r2SCAN+rVV10 gives H$_2$Se on the 0.25 ML hcp-O (2×2) precovered Ru(0001) surface (coverage 0.99 per nm², intact) (remark: at best metastable, as a reacted form is lower in r2SCAN+rVV10) a deformation energy of the surface of 0.03 eV, an adsorbate deformation energy of 0.01 eV, an adsorbate-surface interaction energy relative to the deformed fragments of -1.49 eV, a nonlocal correlation contribution to the adsorption energy (dispersion) of -0.30 eV, a ΔE$_{ZPE}$ on adsorption of 0.08 eV and a maximum adsorbate vibrational wavenumber (harmonic approximation) of 2296 cm⁻¹. transition-state theory with Eckart tunneling on ωB97M-V//ωB97X-D3(BJ) predicts that the metathesis reaction Co(CH$_2$CHCH$_2$)(CO)$_3$ + Zn(C$_2$H$_5$)$_2$ → Co(C$_2$H$_5$)(CO)$_3$ + Zn(CH$_2$CHCH$_2$)(C$_2$H$_5$) in the gas phase (remark: not checked against measurements) has a high-pressure-limit log₁₀(reaction efficiency per collision) at 100 °C of -14.0, a high-pressure-limit log₁₀(reaction efficiency per collision) at 200 °C of -12.5, a high-pressure-limit log₁₀(reaction efficiency per collision) at 300 °C of -11.5 and a high-pressure-limit log₁₀(reaction efficiency per collision) at 400 °C of -10.8. ωB97M-V//r2SCAN+rVV10 gives the reaction aniline → NHPh* + H* (by N-H scission, opening one of the surface's Si-O bonds) on dried amorphous SiO2, with strained, exposed Si and 1.4 free OH per nm² (1.45 nm² cell) (remark: not checked against measurements; one patch of a glass that a learned potential made; the slab has a lower form) a reaction energy with the products still adsorbed, referenced to the separated reactants of -2.02 eV. DFT-r2SCAN gives an O atom (of a hydroxyl; neighbours Zn at 2.01 Å (which has 5 O), In at 2.14 Å (5 O); H at 0.979 Å; 0.98 Å from the defect) at an O vacancy holding two H (charge +2; as one H on metal and a hydroxyl; the missing O was bonded to 2 In and 1 Ga; nearest metals Ga at 1.8 Å, In at 2.4 Å, Zn at 2.9 Å, In at 3.0 Å and In at 3.7 Å) in a-InGaZnO$_4$ (cooling rate 270 K/ps) (remark: not checked against measurements; a learned potential made the glass; without the cell's charged background, about 0.2 eV higher per unit of positive charge; with the core hole its sign may differ) an initial-state oxygen 1s core-electron binding energy minus its mean value in the film without defects of 0.61 eV and an initial-state O 1s core-level binding energy shift relative to the same atom in the defect-free structure of 0.61 eV.